1. PtI$_2$ (platinum(II) iodide) (#148): r2SCAN+rVV10 lattice contribution to the thermal conductivity at 300 K, maximized over direction (Boltzmann equation, r2SCAN functional) 0.84 W/(m K)
2. ZnGaPS (#160), temperature: 300, grain: 20: DFT-r2SCAN lattice contribution to the thermal conductivity at 300 K, maximized over direction (Boltzmann equation, r2SCAN functional) 26.49 W/(m K), average lattice thermal conductivity κ$_L$ at 300 K without isotope scattering (Boltzmann transport equation, r2SCAN) 25.56 W/(m K), Γ$_{4ph}$/Γ$_{total}$ of heat-carrying phonons at 300 K (r2SCAN, BTE) 12.4 %, cutoff MFP giving half of the total lattice thermal conductivity at 300 K by the BTE with the r2SCAN meta-GGA 319.9 nm, a-axis lattice thermal conductivity at 300 K (r2SCAN, phonon BTE) 26.49 W/(m K), lattice thermal conductivity along the b axis at 300 K (BTE, r2SCAN) 26.49 W/(m K)
3. Mg$_5$Te$_4$S (#119): r2SCAN+rVV10 lattice contribution to the thermal conductivity at 300 K, maximized over direction (Boltzmann equation, r2SCAN functional) 8.63 W/(m K), Δκ$_L$/κ$_L$ from natural to isotopically pure composition (r2SCAN+vdW, 300 K) 3.8 %
4. CuAu-ordered GaAlN2 (P-4m2), temperature: 300, grain: 20: DFT-r2SCAN lattice contribution to the thermal conductivity at 300 K, maximized over direction (Boltzmann equation, r2SCAN functional) 158.41 W/(m K), average lattice thermal conductivity κ$_L$ at 300 K without isotope scattering (Boltzmann transport equation, r2SCAN) 154.69 W/(m K), Γ$_{4ph}$/Γ$_{total}$ of heat-carrying phonons at 300 K (r2SCAN, BTE) 2.1 %, cutoff MFP giving half of the total lattice thermal conductivity at 300 K by the BTE with the r2SCAN meta-GGA 326.1 nm, a-axis lattice thermal conductivity at 300 K (r2SCAN, phonon BTE) 158.41 W/(m K), lattice thermal conductivity along the b axis at 300 K (BTE, r2SCAN) 158.41 W/(m K)
5. HgS (mercury sulfide) (#62), temperature: 300: r2SCAN+rVV10 lattice contribution to the thermal conductivity at 300 K, maximized over direction (Boltzmann equation, r2SCAN functional) 2.53 W/(m K), average lattice thermal conductivity κ$_L$ at 300 K without isotope scattering (Boltzmann transport equation, r2SCAN) 1.41 W/(m K), Γ$_{4ph}$/Γ$_{total}$ of heat-carrying phonons at 300 K (r2SCAN, BTE) 30.4 %, cutoff MFP giving half of the total lattice thermal conductivity at 300 K by the BTE with the r2SCAN meta-GGA 5.3 nm, a-axis lattice thermal conductivity at 300 K (r2SCAN, phonon BTE) 2.53 W/(m K), lattice thermal conductivity along the b axis at 300 K (BTE, r2SCAN) 0.74 W/(m K)
6. TiGe$_2$O$_6$ (#136), temperature: 300, grain: 20: DFT-r2SCAN lattice contribution to the thermal conductivity at 300 K, maximized over direction (Boltzmann equation, r2SCAN functional) 20.36 W/(m K), average lattice thermal conductivity κ$_L$ at 300 K without isotope scattering (Boltzmann transport equation, r2SCAN) 17.77 W/(m K), Γ$_{4ph}$/Γ$_{total}$ of heat-carrying phonons at 300 K (r2SCAN, BTE) 4.1 %, cutoff MFP giving half of the total lattice thermal conductivity at 300 K by the BTE with the r2SCAN meta-GGA 47.8 nm, a-axis lattice thermal conductivity at 300 K (r2SCAN, phonon BTE) 15.86 W/(m K), lattice thermal conductivity along the b axis at 300 K (BTE, r2SCAN) 15.86 W/(m K)
7. NaBiW2O8 (I-4): DFT-r2SCAN lattice contribution to the thermal conductivity at 300 K, maximized over direction (Boltzmann equation, r2SCAN functional) 1.35 W/(m K)
8. OsMo$_2$Te$_4$ (#2), temperature: 300: r2SCAN+rVV10 lattice contribution to the thermal conductivity at 300 K, maximized over direction (Boltzmann equation, r2SCAN functional) 7.89 W/(m K), average lattice thermal conductivity κ$_L$ at 300 K without isotope scattering (Boltzmann transport equation, r2SCAN) 7.57 W/(m K), Γ$_{4ph}$/Γ$_{total}$ of heat-carrying phonons at 300 K (r2SCAN, BTE) 1.9 %, cutoff MFP giving half of the total lattice thermal conductivity at 300 K by the BTE with the r2SCAN meta-GGA 160.9 nm, a-axis lattice thermal conductivity at 300 K (r2SCAN, phonon BTE) 7.38 W/(m K), lattice thermal conductivity along the b axis at 300 K (BTE, r2SCAN) 7.47 W/(m K)